DFT results

At the PBEsol level, Ba2BiTaO6 (R-3) (-1% biaxial strain in the (0001) plane) shows an electron band mass of 0.49 m₀.
At the PBE level, Pb3Zr2TiO9 (Amm2) (-4.5% biaxial strain in the (100) plane, other dimensions held) shows an electron band mass of 0.30 m₀.
According to PBE, tetragonal SrCaZr₂O₆ (P4/mmm, No. 123) has an electron band mass of 0.52 m₀.
According to PBE, rhombohedral KSbS₂ (R3̄m, No. 166) has an electron band mass of 0.25 m₀.